Simulation summary

[r2SCAN] monoclinic HfSi₂W (space group P2₁/m): room-temperature resistivity = 62.0 μΩ cm
[r2SCAN+rVV10] tetragonal CuNiSi₂Zr (space group I-4m2): volume per atom = 13.8 Å³/atom
[rVV10] tetragonal AgCuMg (space group P4/nmm): density of electronic states g(E) within roughly 0.2 eV on either side of the Fermi level = 0.311 states/eV per atom
[MACE-MPA-0 (machine-learned potential)] tetragonal Al₅Rh₄Ru (space group P4/m) (remark: without LO-TO splitting): top zone-centre optical mode = 346 cm-1
[mBEEF] Sr2LaNbO6 (space group R-3), on the lattice of Ba2LaNbO6: calculated lowest direct band-gap energy E_dir = 3.859 eV
[r2SCAN] orthorhombic CdMg₂O₃ (space group Immm): crystallographic density D_x = 5.407 g/cm³, mean nearest-neighbour (NN) spacing = 2.114 Å, cell parameter a = 3.082 Å, unit-cell parameter b = 4.441 Å, lattice parameter c = 9.380 Å, mean Mg-site bond distance (CN = 6) = 2.166 Å
[PBEsol] monoclinic AuLaS₂ (space group C2/m): volume per atom = 27.1 Å³/atom
[WC] rhombohedral CsErS₂ (space group R-3m): maximum site-projected spin moment = 2.710 Bohr magnetons
[LDA] zinc-blende GeSn, +4.5% biaxial strain in the (001) plane, other dimensions held: density of electronic states g(E) within roughly 0.2 eV on either side of the Fermi level = 0.093 states/eV per atom, strain-induced change in total energy = 37.91 meV atom⁻¹, mean in-plane stress (negative in compression) = 4.553 GPa
[r2SCAN+rVV10] orthorhombic Au₂CuMg₃ (space group Cmmm): density of electronic states g(E) within roughly 0.2 eV on either side of the Fermi level = 0.270 states/eV per atom
[OFR2] triclinic Cd₂S₃SeZn₂ (space group P1): E_f = -0.70 eV/atom
[HISS] Fe2Si (space group P-3m1), +1% biaxial strain in the (0001) plane, other dimensions held: density of electronic states g(E) within roughly 0.2 eV on either side of the Fermi level = 0.200 states/eV per atom, spin polarization around the Fermi energy = -14.23 %, maximum site-projected spin moment = 3.156 Bohr magnetons
[rVV10] monoclinic PtSSe₅Sn₂ (space group Cm): harmonic average of the effective mass of holes over crystal directions = 0.179 mₑ, Hill shear modulus = 18.19 GPa, isotropic Young's modulus in the Voigt–Reuss–Hill (VRH) scheme = 46.69 GPa, highest phonon frequency at q = 0 for the cell used in the calculation = 267.0 cm-1, ΔE_mix vs. P-31m Sn₂PtSe₆ and P-31m Sn₂PtS₆ = 2.734 meV atom⁻¹, Poisson's ratio (Hill) = 0.283
[HSE06] cubic As₄Hf₃ (space group I-43d): volume per atom = 19.0 Å³/atom
[PBEsol+U] ZnSiN2 (space group R3m): harmonic average of the effective mass of holes over crystal directions = 0.667 mₑ
[PBEsol] Ir (space group I4/mmm): density of electronic states g(E) within roughly 0.2 eV on either side of the Fermi level = 1.188 states/eV per atom, mean carrier speed at the Fermi energy = 6.515 10⁵ m/s